Computed values

The etch step (*Si)2(*SiH)Si• + CCl4(g) → (*Si)2(*SiH)SiCl + CCl3(g) (the dangling bond taking Cl from CCl4) on Si(100)-(2×1), with one H on each dimer atom (1.18 nm² cell) was studied in RPBE//r2SCAN+rVV10 (remark: r2SCAN+rVV10 missed its lab check on barriers; no saddle was found; semilocal DFT tends to lower or remove radicals' barriers; the barrier from the intact adsorbed state is unknown), where its overall Ea (max. rise from any state to a later one, incl. desorption) equals 0.00 eV.

Within HSE06-D3(BJ)//r2SCAN+rVV10, the ligand transfer F* + SiHCl(CH3)2 → Cl* + SiHF(CH3)2, which hands Cl to a top Al atom (originally bonded to 6 F) on six-coordinate site of α-AlF₃(01-12) (1.92 nm² cell) (remark: r2SCAN+rVV10 missed its lab check on barriers; a lower path may exist; a more strongly bound state lies off this path; the barrier may be largely the molecule's release from another site; the saddle may be that of another motion) is found to have an overall activation barrier including product desorption (maximum energy increase from any state to a subsequent one) of 1.46 eV.

The ligand transfer F* + Ga(CH3)3 → CH3* + GaF(CH3)2, which hands CH3 to a top Zr atom (originally bonded to 6 F) on β-ZrF₄(100) slab (1.54 nm² cell) was studied in r2SCAN+rVV10 (remark: this method missed its lab check on barriers; a higher saddle may lie on the way; a lower path may exist; a more strongly bound state lies off this path), where its overall activation barrier including product desorption (maximum energy increase from any state to a subsequent one) equals 2.02 eV.

Within r2SCAN+rVV10, the ligand transfer F* + HCl → Cl* + HF, which hands Cl to the added Hf atom (originally bonded to 6 F) on HfF₄(100) plus one HfF₄ unit (1.52 nm² cell) (remark: this method missed its lab check on barriers; a more strongly bound state lies off this path) is found to have an overall activation barrier including product desorption (maximum energy increase from any state to a subsequent one) of 0.87 eV.

inward diffusion of N at the Ru(10-10) surface (the most weakly bound atom of an adsorbed layer of 10.1 N atoms/nm² (7 per cell), with the others left on the surface, from its most stable site on the surface to that up to 2.15 Å deep) was studied in r2SCAN+rVV10 on rescaled rev-vdW-DF2 geometries (remark: not checked against measurements; metastable, as a structure with two adatoms bonded lies lower; the saddle leads to a state with another adatom moved), where its overall energy barrier without zero-point correction equals 0.95 eV.

The ligand transfer F* + Htfac → tfac* + HF (tfac = trifluoroacetylacetonate), which hands tfac to a top Si atom (originally bonded to 3 O and 1 F) on α-cristobalite SiO2(101) with 4.9 F per nm² (1.63 nm² cell) was studied in HSE06-D3(BJ)//r2SCAN+rVV10 (remark: r2SCAN+rVV10 missed its lab check on barriers; the product has a lower form), where its overall activation barrier including product desorption (maximum energy increase from any state to a subsequent one) equals 1.41 eV.

Within rev-vdW-DF2, outward diffusion of N at the Ni/Si-terminated NiSi(010) surface (axes b < a < c, the most weakly bound atom of an adsorbed layer of 10.4 N atoms/nm² (6 per cell), with the others left on the surface, from its most stable site up to 2.15 Å deep to that on the surface) (remark: not checked against measurements; a host atom moved far off its site; metastable, as a structure with a displaced host atom lies lower; a lower route may have been missed; a lower minimum on the inner side makes the barrier from there higher; the saddle leads to a state with a displaced host atom) is found to have an overall energy barrier without zero-point correction of 0.82 eV, a zero-point energy correction to the barrier of -0.01 eV and a pre-exponential factor at 300 °C of 6.8e+12 s⁻¹.

Within r2SCAN+rVV10, the ligand transfer Cl* + HCOOH → HCOO* + HCl, which hands HCOO to a top Ga atom (originally bonded to 3 N and 2 Cl) on GaN(0001), with three Cl for every four top Ga atoms (1.05 nm² cell) (remark: this method missed its lab check on barriers; a higher saddle may lie on the way; includes a rearrangement after desorption; the polar slab has an unscreened field) is found to have an overall activation barrier including product desorption (maximum energy increase from any state to a subsequent one) of 1.29 eV.

Within ωB97M-V//r2SCAN+rVV10, the ligand transfer F* + SiHCl(CH3)2 → Cl* + SiHF(CH3)2, which hands Cl to a top Ga atom (originally bonded to 5 F) on amorphous GaF3 (1.39 nm² cell) (remark: r2SCAN+rVV10 missed its lab check on barriers; a more strongly bound state lies off this path; one site of one small amorphous model) is found to have an overall activation barrier including product desorption (maximum energy increase from any state to a subsequent one) of 0.55 eV.

The ligand transfer F* + In(CH3)3 → CH3* + InF(CH3)2, which hands CH3 to a top Hf atom (originally bonded to 5 F and 3 O) on fluorinated monoclinic HfO₂(-111) surface at a F coverage of 18.3 nm⁻² (1.31 nm² cell) was studied in ωB97M-V//r2SCAN+rVV10 (remark: r2SCAN+rVV10 missed its lab check on barriers; a barrierless path may exist; a lower path may exist; a more strongly bound state lies off this path; the starting site has a lower form; the surface is metastable, as it has a lower form), where its overall activation barrier including product desorption (maximum energy increase from any state to a subsequent one) equals 1.91 eV.

The etch step (*N)2(*NH)SiF + HF(g) + HF(g) → (*N)(*NH)SiF2 + *NH + HF(g) (HF breaking the Si-N back bond (to *N), with a second HF as the proton's relay) on β-phase Si₃N₄(0001) with mixed surface termination, 6.0 NH₂ plus 6.0 NH per nm² (1.50 nm² cell) was studied in HSE06-D3(BJ)//r2SCAN+rVV10 (remark: r2SCAN+rVV10 missed its lab check on barriers; a barrierless path may exist; a better way to the gas may need less; a higher saddle may lie on the way; the saddle covers only part of the step), where its overall activation barrier including product desorption (maximum energy increase from any state to a subsequent one) equals 1.77 eV.

outward B diffusion at Cu(100) (1.7 B atoms/nm², from its most stable site 2.15 to 4.3 Å deep to that up to 2.15 Å deep) was studied in RPBE on rescaled rev-vdW-DF2 geometries (remark: not checked against measurements; a whole plane shifted sideways, so it may depend on the slab's size), where its overall energy barrier without zero-point correction equals 0.62 eV.

The ligand transfer F* + Al(C2H5)3 → C2H5* + AlF(C2H5)2, which hands C2H5 to a top Al atom (originally bonded to 2 O and 2 F) on fluorinated α-Al2O3(0001), with 10.2 F per nm² (1.37 nm² cell) was studied in ωB97M-V//r2SCAN+rVV10 (remark: r2SCAN+rVV10 missed its lab check on barriers; a higher saddle may lie on the way; a more strongly bound state lies off this path; the starting site has a lower form), where its overall activation barrier including product desorption (maximum energy increase from any state to a subsequent one) equals 1.23 eV.

outward migration of boron at the Si-terminated (112) face of tetragonal WSi₂ (1.2 B atoms/nm², from its most stable site up to 2.15 Å deep to that on the surface) was studied in r2SCAN+rVV10 on rescaled rev-vdW-DF2 geometries (remark: not checked against measurements), where its overall energy barrier without zero-point correction equals 0.86 eV.

Within HSE06-D3(BJ)//r2SCAN+rVV10, the ligand transfer F* + Zn(C2H5)2 → C2H5* + ZnF(C2H5), which hands C2H5 to a top Li atom (originally bonded to 5 F) on LiF (100) surface (1.18 nm² cell) (remark: r2SCAN+rVV10 missed its lab check on barriers; a higher saddle may lie on the way; no saddle was found) is found to have an overall activation barrier including product desorption (maximum energy increase from any state to a subsequent one) of 3.13 eV.